Simulation summary

[HSE06 (partly with r2SCAN force constants) + T-matrix and Boltzmann transport] zinc-blende GaAs in F-43m, Au on Ga's site, neutral, 2 unpaired electrons, 1e20 defects/cm³ (remark: the same calculation in r2SCAN missed its lab check; leaves out scattering by the defect's spin or reorientation; rough, as its electronic state depends on the k-points): lattice thermal conductivity at 200 K = 21.7 W/(m K), lattice thermal conductivity at 400 K = 13.9 W/(m K), lattice thermal conductivity at 600 K = 10.3 W/(m K)
[r2SCAN + T-matrix and Boltzmann transport] wurtzite InN in P63mc, interstitial O, charge +1, 1 unpaired electron, no free-carrier scattering, 1e20 defects/cm³, averaged over directions (remark: this method missed its lab check on dopants that give free carriers; the defect's scattering is probably a little low; leaves out scattering by the defect's spin or reorientation; rough, as an atom is too loosely held to be harmonic): lattice thermal conductivity at 200 K = 76.6 W/(m K), lattice thermal conductivity at 400 K = 43.8 W/(m K), lattice thermal conductivity at 600 K = 31.0 W/(m K)
[r2SCAN + T-matrix and Boltzmann transport] Si, substitutional Rh dopant (Rh_{Si}), charge -1, no free-carrier scattering, 1e20 defects/cm³ (remark: this method missed its lab check on dopants that give free carriers; rough, as its electronic state depends on the k-points; its structure depends on the supercell's size): lattice thermal conductivity at 200 K = 60.2 W/(m K), lattice thermal conductivity at 400 K = 38.8 W/(m K), lattice thermal conductivity at 600 K = 29.6 W/(m K)
[r2SCAN + T-matrix and Boltzmann transport] ZnInGaO₄ in #160, Sr-for-Ga substitution (Sr_{Ga}), ordered model, charge -1, no free-carrier scattering, 1e20 defects/cm³, averaged over directions (remark: this method missed its lab check on dopants that give free carriers; the defect's scattering is probably a little low; the real, disordered material conducts heat much less well): lattice thermal conductivity at 200 K = 28.7 W/(m K), lattice thermal conductivity at 400 K = 13.5 W/(m K), lattice thermal conductivity at 600 K = 8.89 W/(m K)
[HSE06 (partly with r2SCAN force constants) + T-matrix and Boltzmann transport] ZnTe in F-43m, As on Zn's site, charge +1, no free-carrier scattering, 1e20 defects/cm³ (remark: the same calculation in r2SCAN missed its lab check on dopants that give free carriers; the defect's scattering is probably a little low; from a small supercell, whose images affect the defect strongly): lattice thermal conductivity at 200 K = 11.1 W/(m K), lattice thermal conductivity at 400 K = 6.48 W/(m K), lattice thermal conductivity at 600 K = 4.52 W/(m K)
[HSE06 (partly with r2SCAN force constants) + T-matrix and Boltzmann transport] C in #227, Cu in an interstitial position (Cuᵢ), charge -2, 1 unpaired electron, no free-carrier scattering, 1e20 defects/cm³ (remark: the same calculation in r2SCAN missed its lab check on dopants that give free carriers; leaves out scattering by the defect's spin or reorientation; from a small supercell, whose images affect the defect strongly): lattice thermal conductivity at 200 K = 586 W/(m K), lattice thermal conductivity at 400 K = 338 W/(m K), lattice thermal conductivity at 600 K = 318 W/(m K)
[PBEsol (partly with r2SCAN force constants) + T-matrix and Boltzmann transport] 3C-SiC in #216, Co-for-C substitution (Co_{C}), charge +2, 1 unpaired electron, Co relaxed off the site, like an interstitial beside a vacancy, no free-carrier scattering, 1e20 defects/cm³ (remark: the same calculation in r2SCAN missed its lab check on dopants that give free carriers; the defect's scattering is probably a little low; leaves out scattering by the defect's spin or reorientation; may not be converged in the phonon mesh; from a small supercell, whose images affect the defect strongly; the force constants are rough; sensitive to a small gap between the defect's levels): lattice thermal conductivity at 200 K = 206 W/(m K), lattice thermal conductivity at 400 K = 122 W/(m K), lattice thermal conductivity at 600 K = 90.1 W/(m K)
[r2SCAN + T-matrix and Boltzmann transport] MgO, Na in an interstitial position (Naᵢ), charge +1, no free-carrier scattering, 1e20 defects/cm³ (remark: this method missed its lab check on dopants that give free carriers; the defect's scattering is probably a little low; may not be converged in the phonon mesh): lattice thermal conductivity at 200 K = 47.6 W/(m K), lattice thermal conductivity at 400 K = 27.3 W/(m K), lattice thermal conductivity at 600 K = 18.8 W/(m K)
[HSE06 (partly with r2SCAN force constants) + T-matrix and Boltzmann transport] rutile SnO₂ in #136, Mg in an interstitial position (Mgᵢ), charge +2, no free-carrier scattering, 1e20 defects/cm³, averaged over directions (remark: the same calculation in r2SCAN missed its lab check on dopants that give free carriers; the defect's scattering is probably a little low): lattice thermal conductivity at 200 K = 47.7 W/(m K), lattice thermal conductivity at 400 K = 25.1 W/(m K), lattice thermal conductivity at 600 K = 17.2 W/(m K)
[r2SCAN + T-matrix and Boltzmann transport] InP, B-for-P substitution (B_{P}), neutral, 2 unpaired electrons, 1e20 defects/cm³ (remark: this method missed its lab check; leaves out scattering by the defect's spin or reorientation; rough, as its electronic state depends on the k-points; sensitive to a small gap between the defect's levels): lattice thermal conductivity at 200 K = 21.3 W/(m K), lattice thermal conductivity at 400 K = 14.0 W/(m K), lattice thermal conductivity at 600 K = 10.5 W/(m K)
[PBEsol (partly with r2SCAN force constants) + T-matrix and Boltzmann transport] ZnSe, F-for-Se substitution (F_{Se}), charge +1, F relaxed off the site, no free-carrier scattering, 1e20 defects/cm³ (remark: the same calculation in r2SCAN missed its lab check on dopants that give free carriers; the defect's scattering is probably a little low; rough, as a distortion around the defect is nearly unstable): lattice thermal conductivity at 200 K = 11.2 W/(m K), lattice thermal conductivity at 400 K = 6.68 W/(m K), lattice thermal conductivity at 600 K = 4.74 W/(m K)
[r2SCAN + T-matrix and Boltzmann transport] AlN, Ce-for-Al substitution (Ce_{Al}), neutral, 1 unpaired electron, 1e20 defects/cm³, averaged over directions (remark: this method missed its lab check; leaves out scattering by the defect's spin or reorientation): lattice thermal conductivity at 200 K = 139 W/(m K), lattice thermal conductivity at 400 K = 91.2 W/(m K), lattice thermal conductivity at 600 K = 68.4 W/(m K)
[PBEsol (partly with r2SCAN force constants) + T-matrix and Boltzmann transport] monoclinic HfO2 in P21/c, Cu on Hf's site, charge -2, 1 unpaired electron, Cu relaxed off the site, no free-carrier scattering, 1e20 defects/cm³, averaged over directions (remark: the same calculation in r2SCAN missed its lab check on dopants that give free carriers; the defect's scattering is probably a little low; leaves out scattering by the defect's spin or reorientation; the host's anharmonic force constants fit less well than usual): lattice thermal conductivity at 200 K = 14.6 W/(m K), lattice thermal conductivity at 400 K = 7.89 W/(m K), lattice thermal conductivity at 600 K = 5.61 W/(m K)
[r2SCAN + T-matrix and Boltzmann transport] corundum-type Ga₂O₃, S-for-O substitution (S_{O}), neutral, 1e20 defects/cm³, averaged over directions (remark: this method missed its lab check): lattice thermal conductivity at 200 K = 23.5 W/(m K), lattice thermal conductivity at 400 K = 10.8 W/(m K), lattice thermal conductivity at 600 K = 7.18 W/(m K)
[r2SCAN + T-matrix and Boltzmann transport] zinc-blende BP, La-for-B substitution (La_{B}), charge +1, 1 unpaired electron, La relaxed off the site, no free-carrier scattering, 1e20 defects/cm³ (remark: this method missed its lab check on dopants that give free carriers; leaves out scattering by the defect's spin or reorientation; rough, as its electronic state depends on the k-points; rough, as an atom is too loosely held to be harmonic): lattice thermal conductivity at 200 K = 119 W/(m K), lattice thermal conductivity at 400 K = 81.4 W/(m K), lattice thermal conductivity at 600 K = 65.6 W/(m K)
[r2SCAN + T-matrix and Boltzmann transport] ZnO, B-for-O substitution (B_{O}), charge +3, B relaxed off the site, like an interstitial beside a vacancy, no free-carrier scattering, 1e20 defects/cm³, averaged over directions (remark: this method missed its lab check on dopants that give free carriers; the defect's scattering is probably a little low): lattice thermal conductivity at 200 K = 23.9 W/(m K), lattice thermal conductivity at 400 K = 14.9 W/(m K), lattice thermal conductivity at 600 K = 11.0 W/(m K)